The band of the antisymmetric Ge-H stretch of GeH3 bonded to Si (4 modes per cell) at the reacting site after the step Ge2H6(g) → GeH3* + GeH3* (at the two atoms of one dimer (bare Si and bare Si)) on Si₀.₅Ge₀.₅(001)(2×1) with chemisorbed H on all spectator sites (supercell cross-section 2.5 nm²) was studied in rev-vdW-DF2 (remark: the product may have lower forms), where its mean length of the stretching bonds equals 1.542 Å.
The band of the Si-Ge stretch of GeH3 bonded to Si (mixed with the motion of the slab's own bonds; one mode per cell) at the reacting site after the step Ge2H6(g) → GeH3* + GeH3* (at the two atoms of one dimer (bare Si and bare Sn)) on (2×1) Si(001) with H termination everywhere else (supercell cross-section 2.4 nm²) was studied in r2SCAN+rVV10 (remark: the product may have lower forms), where its mean length of the stretching bonds equals 2.378 Å and its Cartesian force constant between the bond's two atoms (along the bond) equals 8.5 eV/Å².
The band of the La-O stretch of O bonded to Hf and three La (the higher in wavenumber of 2 such; one mode per cell) at the reacting site after the step O-H* + O-HfCl3* → (O)2HfCl2* + HCl (earlier: HfCl4 binds at O-H and loses Cl as HCl) on hexagonal La₂O₃(0001) hydroxylated to 10.0 OH groups per nm² (supercell cross-section 1.2 nm²) was studied in GGA-PBEsol (remark: one of several forms of this termination; the product may have lower forms), where its mean length of the stretching bonds equals 2.541 Å.
The band of the Si-O stretch of O bonded to Si and Ta (mixed with the motion of the slab's own bonds; one mode per cell) at the reacting site before the step Ta-O-H* + HfCl4 → Ta-O-HfCl3* + HCl (earlier: TaCl5 binds at O-H and loses Cl as HCl, then H2O replaces the grafted group's Cl with OH, releasing HCl (four times)) on α-cristobalite SiO₂(101) surface with 4.9 single silanol groups per nm² (supercell cross-section 1.6 nm²) was studied in GGA-PBEsol, where its mean length of the stretching bonds equals 1.618 Å.
Within rev-vdW-DF2, the band of the N-H stretch of NH bonded to two Mo and N (one mode per cell) at the reacting site after the step N2H4 → NHNH2* + H* (N2H4 dissociates at a bond to H) on Mo(110)-(2×1)-O with O in threefold hollows at half-monolayer coverage (supercell cross-section 1.1 nm²) (remark: the product may have lower forms) is found to have a mean length of the stretching bonds of 1.032 Å.
The band of the symmetric C-H stretch of CH3 bonded to N (the higher in wavenumber of 2 such; 2 modes per cell) at the reacting site after the step Hf(NEtMe)4 → Hf(NEtMe)3* + NEtMe* on bare buckled-dimer Ge(100)-p(2×2) surface (supercell cross-section 1.3 nm²) was studied in GGA-PBEsol (remark: another conformer than in r2SCAN+rVV10; the product may have lower forms), where its mean length of the stretching bonds equals 1.108 Å.
Within r2SCAN+rVV10, the band of the Si-H stretch of SiH bonded to Cl and two Ir (one mode per cell) at the reacting site before the step SiH2Cl* → SiH2* + Cl* (earlier: SiH2Cl2 dissociates at its bond to Cl) on pristine Ir(111) slab (supercell cross-section 1.0 nm²) (remark: one H had left the Si atom beforehand, which the equation doesn't show) is found to have a mean length of the stretching bonds of 1.479 Å and a Cartesian force constant between the bond's two atoms (along the bond) of 17.2 eV/Å².
Within r2SCAN+rVV10, the band of the Hf-O stretch of O bonded to Hf and two W (mixed with the W-O stretch of O bonded to Hf and two W; one mode per cell) at the reacting site after the step HfCl4 → HfCl3* + Cl* on W(110)-(2×1)-O with O in threefold hollows at half-monolayer coverage (supercell cross-section 1.1 nm²) (remark: the product may have lower forms) is found to have a mean length of the stretching bonds of 1.974 Å, a Cartesian force constant between the bond's two atoms (along the bond) of 13.2 eV/Å² and a share of the named motion in the band of 56 %.